At the MACE-MPA-0 (machine-learned potential) level, ZrTi3Si4 in Pm (-3% uniaxial strain along [010], other dimensions held) shows an energy relative to the unstrained structure of 12.06 meV atom⁻¹ and a σ_uniaxial (tensile > 0) of -8.230 GPa.
According to PBE, an ultrathin sheet of Se2 Ta1 has a lowest ω_opt(Γ) (< 0 if imaginary) of 140.3 cm-1.
At the PBEsol level, NbAs in I41md (+1.5% uniaxial strain along [100]) shows a lowest ω_opt(Γ) (< 0 if imaginary) of 148.2 cm-1.
At the vdW-DF-cx level, Mg1 O2 Zn1 in #156 shows a volume per atom of 12.1 Å^3/atom.
At the PBE level, ScAlO3 in Cm (-3.6% uniaxial strain along [001], other dimensions held) shows a directional harmonic mean hole mass ⟨1/mh*⟩⁻¹ of 2.881 mₑ.
According to PBEsol, Li1 Ni1 O2 in #12 (under biaxial strain of +1.5% in the (100) plane) (remark: doubtful) has a N(E) within ~0.2 eV of EF of 0.327 states/eV per atom and a mean in-plane stress σ∥ (positive = tensile) of 3.729 GPa.
At the WC level, an ultrathin sheet of Nb1 Se2 shows an E_form of -0.83 eV atom⁻¹.
According to PBEsol, Fe2CoPt2Ir3 in Pmm2 (-3% biaxial strain in the (010) plane, other dimensions held) has a N(E) within ~0.2 eV of EF of 1.133 states/eV per atom, a spin polarisation in the vicinity of the Fermi level of -5.56 %, a maximum spin magnetic moment on a single atom of 2.576 μ_B, an energy relative to the unstrained structure of 50.59 meV atom⁻¹ and a mean in-plane stress σ∥ (positive = tensile) of -21.53 GPa.
According to PBE, FeCo3 in P-6m2 has a volume per atom of 11.1 Å^3/atom.
At the PBEsol level, S8 Ti1 V1 W2 in #35 shows a N(E) within ~0.4 eV of EF of 0.587 states/eV per atom.
According to r2SCAN, Ba2 Hf1 O6 Zr1 in #225 (lattice parameters set to Ba₂ZrTiO₆ values) has a theoretical smallest direct gap of 4.106 eV.
According to LDA, 1T-TiSe₂ (under biaxial strain of +2% in the (0001) plane, other dimensions fixed) (remark: without LO-TO splitting) has a highest-frequency Γ mode without LO–TO splitting of 290 cm-1.
According to SevenNet-l3i5 (machine-learned potential), Mg2AuCu3 in R-3m (+0.75% biaxial strain in the (0001) plane) has a volume per atom of 15.7 Å^3/atom.
At the PBE level, Ru6GeSi2 in P-62m (on the lattice of Pt6GeSi2) shows a theoretical energy gap of 0.00 eV.
According to PBE, Pb4SSe2Te in C2/m (-1% uniaxial strain along [010]) (remark: doubtful) has a directional harmonic mean hole mass ⟨1/mh*⟩⁻¹ of 0.113 mₑ.
At the rev-vdW-DF2 level, Cd2 F6 Zn1 in #71 (under 6 GPa pressure) shows a volume per atom of 11.9 Å^3/atom.
At the PBE level, Br2 Cd3 Cl2 F2 in #69 (+1% axial strain in the [001] direction) shows a unit-cell edge length a of 8.615 angstrom, a b of 10.74 angstrom, a c-axis lattice parameter of 11.70 angstrom, a mass density of 3.718 g/cc, an average distance from each atom to its closest neighbor of 2.409 angstrom and a shortest bond length from F to its first coordination sphere of 2.154 angstrom.
According to PET-MAD-S 1.6 (machine-learned potential), Nb5 Ta1 in #10 has a lowest ω_opt(Γ) (< 0 if imaginary) of 64.46 cm-1.
At the PBEsol level, Al1 In1 Pt1 in #216 (under biaxial strain of +1.2% in the (001) plane) (remark: without LO-TO splitting) shows a highest-frequency Γ mode without LO–TO splitting of 228 cm-1.
According to MACE-MPA-0 (machine-learned potential), Ca2 O6 Ta1 Ti1 in #123 has a lowest ω_opt(Γ) (< 0 if imaginary) of -84.34 cm-1.
According to SevenNet-0 (machine-learned potential), Au1 Cr2 Ga1 O4 in #12 (under biaxial strain of -1% in the (001) plane) (remark: not the ground state) has an energy relative to the unstrained structure of 1.796 meV atom⁻¹ and a mean in-plane stress σ∥ (positive = tensile) of -2.429 GPa.
According to PET-OMat-S (machine-learned potential), Li2PdIn in F-43m (+2% uniaxial strain along [111]) has a volume per atom of 16.6 Å^3/atom.
At the SCAN level, Nb1 O8 Ti2 V1 in #71 shows a maximum spin magnetic moment on a single atom of 1.669 μ_B.
According to PBEsol, B2 C1 Ge1 Zn1 in #31 has a volume per atom of 12.4 Å^3/atom.